First-principles data

ZnInGaSnN4 (Pm) | PET-OMAD-S (machine-learned potential) (remark: without LO-TO splitting) | highest optical phonon frequency at Γ: 650 cm^-1